Simulation summary

RbCdGaBr6 [P312]
functional: PET-OMAD-S (machine-learned potential)
lowest optical phonon frequency at Γ (imaginary shown as negative): 27.81 1/cm